We ran LDA on a neutral Li-site vacancy (site 1 of 2) in ordered LiTa0.5Nb0.5S3 (space group R3) (supercell of 30 atoms) (remark: doubtful) and found that its total spin moment per cell is 0.113 μB and its maximum local spin moment is 0.012 μB.
We ran BLYP on a neutral Y-site vacancy (site 2 of 2) in Y2Sc2AlPN4 (space group Imm2) (supercell of 30 atoms) (remark: doubtful) and found that its total spin moment per cell is 0.000 μB and its maximum local spin moment is 0.001 μB.
When C replacing N (next to 4 Hf and 2 Ti) in Hf2Ti2VN5 (space group I4mm) (with 20% carbon) is calculated with PBE (remark: doubtful), the total spin moment per cell is 1.2 μB and the maximum local spin moment is 1.097 μB.
When a neutral Cr-site vacancy in trigonal K1.5Na0.5CrO4 (supercell of 28 atoms) is calculated with PBE, the total spin moment per cell is 6 μB and the maximum local spin moment is 1.482 μB.